Calculated properties

With optB88-vdW//rev-vdW-DF2, we obtain for the surface reaction Si$_{2}$H$_{6}$_ads → SiH$_{3}$SiH$_{2}$_ads + H_ads on Ru(0001) with 5.9 × 10¹⁴ cm⁻² of preadsorbed Cl (cell cross-section 1.02 nm^2) (remark: the same calculation in rev-vdW-DF2 missed its lab check on clean surfaces' barriers) an energy of the transition state relative to the gas-phase reactant of -2.50 eV.

With r²SCAN+rVV10//rev-vdW-DF2, we obtain for the reaction Ir(C2H4)2(acac)* → Ir(CH3C(O)CC(CH3)O)(C2H4)2* + H* on Ir(211) precovered with 4.4 Al per nm² (1.82 nm² cell, acac: acetylacetonate) (remark: the same calculation in rev-vdW-DF2 missed its lab check on clean surfaces' barriers; the barrier may be far too high, as the path may not begin at the reactant's lowest pose) an energy of the transition state relative to the gas-phase reactant of -3.57 eV.